Computed values

Formula  Symmetry  Case  Functional  Remark  Peak traction (in rigid separation, estimated at r2SCAN's peak opening) [GPa]
silicon(IV) oxide (SiO2)  P3121, No. 152  (10-10) cleavage, α-quartz structure, cut between atomic planes 0.61 Å apart, with Si outermost on one side and O on the other  r²SCAN+rVV10 on r²SCAN geometries  not checked against measurements  58.6